First-principles data

compound & space group & system & functional & remark & result \\
\hline
(001) face of germanium (2×1 structure, rest of the surface covered with H) & - & band of the umbrella of GeH3 bonded to Ge (2 modes per cell) at the reacting site after the step Ge2H6(g) → GeH3* + GeH3* (at the two atoms of one dimer (bare Ge and bare Ge)), cell area 2.6 nm² & GGA-PBEsol & the product may have lower forms & intensity-weighted harmonic frequency ΣI_iω_i/ΣI_i 725 1/cm \\
amorphous TiSi2O6 & - & one H2O molecule, at one cell's bottleneck, in a ring of 3 Ti, 6 Si and 9 O atoms, centred 2.05 Å from the nearest atom of the undisturbed glass, closest contact H to O 1.85 Å, at the transition state & r2SCAN+rVV10 & a learned potential made the glass; bonds of the glass change; a lower path may be missing & total Bader charge of the molecule 0.00 e; internuclear distance of the longest bond in the molecule 0.968 Å; maximum host-atom displacement 0.79 Å; strain energy E_strain of the host glass 0.46 eV \\
HfO2(001) (monoclinic, hydroxylated, bridging OH at 7.6 nm⁻²) & - & C atom (in C4H13HfN2O; bonded to 3 H and N; one of 4 alike) of the adsorbed product of the step O-Hf(NMe2)3* + H2O → O-Hf(NMe2)2(OH)* + HNMe2 (earlier: Hf(NMe2)4 binds at O-H and loses NMe2 as HNMe2), coverage 0.95 × 10¹⁴ cm⁻² & r2SCAN on r2SCAN+rVV10 geometries & the product may have lower forms & net Bader charge of the carbon atom in the ground state 0.37 e; final-state Bader charge of C, including the core-hole charge -0.77 e; increase in the adsorbate's Bader electron population with the core hole (an overestimate of the charge transfer) 0.14; spread of the C 1s initial-state shifts across like atoms (highest minus lowest) 0.29 eV \\
one Zn adatom on a Si(111) surface whose top Si atoms each carry one CH3 & - & - & r2SCAN+rVV10 & this method missed its lab check on metal adatoms & adsorption energy from the free atom, in one structure with a surface group's bond to H opened 0.157 eV \\
amorphous In-Ga-Zn oxide (In:Ga:Zn = 3:1:1) & - & O atom (bonded to 3 In and 1 Zn; 3.16 Å from the defect) at interstitial H (charge +1; as a hydroxyl; nearest metals Zn at 2.4 Å, Zn at 2.4 Å, In at 2.7 Å, In at 2.9 Å and Ga at 3.0 Å) & r²SCAN & not checked against measurements; a learned potential made the glass; without the cell's charged background, about 0.2 eV higher per unit of positive charge; with the core hole its sign may differ & initial-state O 1s core-level binding energy shift relative to the O average in the defect-free film 0.31 eV; O 1s binding energy shift in the initial-state approximation, relative to the same atom without the defect 0.05 eV \\
V_O near the interfaces of SiO2 on polar-terminated Al0.25Ga0.75N & - & 5.8 Å into amorphous SiO2 from interface 2 (N face, (000-1), of Al0.25Ga0.75N), site bonded to 2 Si & r²SCAN & one site in one model; a nearby site is lower; a lower state of another sort isn't counted; not converged with the cell's size; the same calculation in HSE06 missed its lab check & effective correlation energy U_eff at charge state +1 0.05 eV \\
amorphous ternary oxide containing indium and zinc in a mole ratio of 2 to 1 & - & Zn atom (bonded to 5 O; 2.53 Å from the defect) at interstitial H (charge -1; as a hydroxyl; nearest metals Zn at 2.4 Å, Zn at 2.5 Å, In at 2.7 Å, In at 2.8 Å and In at 3.0 Å) & HSE06 on r2SCAN geometries & such values missed their lab check; a learned potential made the glass; metals trap two of the electrons, and in HSE06 such forms are almost never as stable as charge +1; includes a lasting rearrangement of the glass & ⁶⁷Zn quadrupolar coupling constant C_Q 22.8 MHz \\
Ti2AlN & P63/mmc & Be on N's site & optB86b-vdW on r2SCAN geometries & not checked against measurements & solution energy of Be relative to bulk Be and N2 5.71 eV \\
HfAu3 & Pmmn, No. 59 & averaged over crystallographic orientations, no grain boundaries, Fuchs-Sondheimer p = 0, b > a & RPBE + a Boltzmann size-effect model & not checked against measurements; its bulk resistivity comes from a calculation that missed its lab check & electrical resistivity as a 5 nm thin film at 295 K 41.7 uOhm cm; electrical resistivity as a 10 nm thin film at 295 K 33.5 uOhm cm; electrical resistivity as a 20 nm thin film at 295 K 29.3 uOhm cm; electrical resistivity as a 50 nm thin film at 295 K 26.9 uOhm cm \\
amorphous In-Ga oxide (In:Ga = 3:1) & - & O atom (bonded to 3 In and 1 Ga; 2.70 Å from the defect) at interstitial H (charge -1; as a hydroxyl; nearest metals In at 2.4 Å, In at 2.6 Å, In at 2.8 Å, In at 2.8 Å and In at 3.5 Å) & LAK on r2SCAN geometries & such values missed their lab check; a learned potential made the glass; it may ionize in a larger cell; metals trap two of the electrons, and in HSE06 such forms are almost never as stable as charge +1; includes a lasting rearrangement of the glass & ¹⁷O quadrupolar coupling constant C_Q 2.78 MHz \\
gas-phase ligand exchange Cu(hfac)(cod) + AlH3 → CuH(cod) + AlH2(hfac) & - & cod: 1,5-cyclooctadiene, hfac: hexafluoroacetylacetonate & PBE0-D3(BJ)//ωB97X-D3(BJ) & not checked against measurements & ΔHr(T = 298 K) -56.9 kJ/mol \\
a free-standing (011) film of 8 cation layers cut from monoclinic (P21/c) Hf0.5Zr0.5O2 & - & Hf and Zr in alternate planes, with 1 × (3 O replaced by 2 N) on each face per 38 Å² cell & r2SCAN+rVV10 & not checked against measurements & interlayer relaxation between cation layers 1 and 2 relative to the bulk (numbered from the surface with the higher vacuum level) -10.6 %; interlayer relaxation between cation layers 2 and 3 relative to the bulk (numbered from the surface with the higher vacuum level) -0.4 %; interlayer relaxation between cation layers 3 and 4 relative to the bulk (numbered from the surface with the higher vacuum level) -0.1 %; interlayer relaxation between cation layers 4 and 5 relative to the bulk (numbered from the surface with the higher vacuum level) 0.5 %; interlayer relaxation between cation layers 5 and 6 relative to the bulk (numbered from the surface with the higher vacuum level) 0.1 %; interlayer relaxation between cation layers 6 and 7 relative to the bulk (numbered from the surface with the higher vacuum level) -0.7 % \\
GaAs & - & point defect Ir_{i}, charge -1, atom: Ga with 1 Ir at 2.38 Å and 4 As at 2.38 to 2.79 Å, 2.4 Å from the defect & HSE06 ΔSCF on r2SCAN geometries & such values missed their lab check, which had only other elements; one k-point can split like atoms by about 0.3 eV & Ga 2p core-level shift relative to the perfect crystal -0.62 eV \\
amorphous InGaZnO4 surface with 6.9 OH groups per nm² & - & band of the O-H stretch of hydrogen-bonded OH bonded to two Zn (one mode per cell) at the reacting site before the step O-H* + O-WF5* → (O)2WF4* + HF (earlier: WF6 binds at O-H and loses F as HF), cell area 1.2 nm² & r2SCAN+rVV10 & not checked against measurements; one small patch, and a learned potential made the glass & infrared band strength per cell for out-of-plane polarisation 60 km/mol \\
aqueous cleavage of the Si-O bond of Si(OH)2-O in the ring Si(OH)2O(SiH2O)3 (a cluster model of SiO2) by HF with HCl & - & associative route in 1 M pre-associated etchant with 3 extra explicit solvent waters & ωB97M-V/SMD//B3LYP-D4 & this method missed its lab check & gas-phase electronic contribution to the activation free energy at 25 °C -14.7 kJ/mol; continuum solvation contribution to the Gibbs energy of activation at 25 °C -1.9 kJ/mol; zero-point vibrational energy (ZPVE) contribution to the Gibbs energy of activation at 25 °C 9.3 kJ/mol; thermal enthalpy part of the Gibbs energy barrier at 25 °C -1.1 kJ/mol; −TΔS‡ at 25 °C 62.1 kJ/mol \\
β-Si3N4(0001) terminated with 6.0 NH2 and 6.0 NH groups per nm² & - & reaction Al-N-H* + TaCl5 → Al-N-TaCl4* + HCl (next cycle's ligand exchange; following N-H* + AlMe3 → N-AlMe2* + CH4 and then N-AlMe2* + NH3 → N-AlMe(NH2)* + CH4 and then N-AlMe(NH2)* + NH3 → N-Al(NH2)2* + CH4; the grafted Al is bonded to one N and two NH2 of the surface), 1.50 nm² supercell & r2SCAN+rVV10 & not checked against measurements & energy of the separated products relative to the separated reactants -1.30 eV; E_rxn at the preferred site among those considered (non-interacting reactants to non-interacting products) -1.53 eV; E(adsorbed products before desorption) − E(separated reactants) -1.72 eV; gaseous product desorption energy 0.43 eV \\